r²SCAN+rVV10 gives melt-quenched amorphous Ge14Sb20Se66 (at.%) (remark: a learned potential made the glass) a ρ of 4.69 g cm⁻³.
DFT-HSE06 gives an arsenic-on-gallium substitution in melt-quenched amorphous O60Ga40 (mean over sites) (remark: this method failed its lab check; a learned potential made the glass; often metastable) a (-1/0) acceptor level above the valence band of 4.66 eV and a (-1/0) acceptor level below the conduction band of -0.91 eV.